bare NiSi(010), in the setting Pnma, whose b is the shortest axis, surface Ni atom (bonded to 5 Si, and to 2 C of the adsorbate; 0.2 Å above the adsorbate-free surface's top heavy atom) beside reacted MgCp2 (split into C5H5Mg (on Ni) and C5H5 (on Ni and Si)), coverage 0.89 per nm² / r2SCAN ΔSCF on r2SCAN+rVV10 geometries (remark: its lab check passed, but had no case like this; the thin slab distorts; the surface is metastable, as it has a lower form; other products may be lower) / core-level Ni 2p3/2 binding-energy shift (relative to the substrate's own line): -0.92 eV / initial-state part of the Ni 2p3/2 shift (relative to the substrate's own line): -0.65 eV / final-state (screening) part of the Ni 2p3/2 shift (relative to the substrate's own line): -0.27 eV